Simulation summary

RuPS in P21
functional: DFT (r2SCAN)
elastic constant (C44): 108 GPa
elastic constant (C55): 108 GPa
elastic constant (C66): 121 GPa
elastic constant (C15): 13.4 GPa
elastic constant (C25): -15.2 GPa
elastic constant (C35): -33.3 GPa

Sc4As3P in Cmmm
functional: DFT (r2SCAN)
absorption of a small sphere in water (400 to 700 nm): 12 μm²/μm³
absorption of a small sphere in water (700 to 1350 nm): 3.8 μm²/μm³

La8IrCu2 in C2/m
functional: DFT (r2SCAN)
calculated band gap with spin-orbit coupling: 0.00 eV

Mg2CdSeS2 in Cmc21
functional: r2SCAN+rVV10
electron density of states mass: 0.24 m_e
effective density of conduction states at 300 K: 3e+18 per cm³
distance to the next conduction band: 1.08 eV
hole mass: 2.3 m_e
hole density of states mass: 3.0 m_e
effective density of valence states at 300 K: 1.3e+20 per cm³

La6PtTe2 in P-62m
functional: r2SCAN+rVV10
mean Bader basin volume (La): 28.3 Å³
mean Bader basin volume (Pt): 32.7 Å³
mean Bader basin volume (Te): 37.6 Å³

PrRhZn in Pnma
functional: DFT (r2SCAN)
states at the Fermi level per eV per atom of its element (Pr 5d): 0.64
states at the Fermi level per eV per atom of its element (Rh 4d): 0.30
states at the Fermi level per eV per atom of its element (Zn 3d): 0.008

MnAu3Zn4 in I4/mmm
functional: DFT (r2SCAN)
remark: elastically unstable
density: 12.2 g/cm³

SrAuZn3 in I4mm
functional: DFT (r2SCAN)
mean Bader basin volume (Sr): 19.0 Å³
mean Bader basin volume (Au): 28.5 Å³
mean Bader basin volume (Zn): 18.5 Å³

Sr2ZnGaN in P21/m
functional: DFT (r2SCAN)
nearest neighbours (Zn–N): 1.92 Å
nearest neighbours (Sr–N): 2.55 Å
nearest neighbours (Zn–Ga): 2.56 Å

GdPt2Ge2 in P4/nmm
functional: DFT (r2SCAN)
energy of formation: -0.93 eV per atom

Sm9Ga4 in I4/m
functional: DFT (r2SCAN)
field gradient Vzz (Ga): 2.33 ×10²¹ V/m²
field gradient's asymmetry (Ga): 0.11
quadrupole coupling size (Ga): 9.63 MHz
highest NQR line (Ga): 4.82 MHz

Co4Ir5 in Immm, Mössbauer signal from 193Ir nuclei
functional: DFT (r2SCAN)
mean isomer shift against Ir metal: 0.62 mm/s

PdSn4 in Ccce
functional: DFT (r2SCAN)
states at the Fermi level per eV per atom of its element (Pd 4d): 0.15
states at the Fermi level per eV per atom of its element (Sn 5s): 0.068
states at the Fermi level per eV per atom of its element (Sn 5p): 0.27

Co5PdPt6 in Cmmm
functional: DFT (r2SCAN)
volume: 13.8 Å³ per atom

NbRh5Si in P4/mmm
functional: DFT (r2SCAN)
reflectance (450 nm): 63 %
reflectance (550 nm): 56 %
reflectance (633 nm): 53 %
reflectance (650 nm): 53 %

Cs3KF4 in Cmmm
functional: DFT (r2SCAN)
mean Bader charge (Cs): 0.89 e
mean Bader charge (K): 0.89 e
mean Bader charge (F): -0.89 e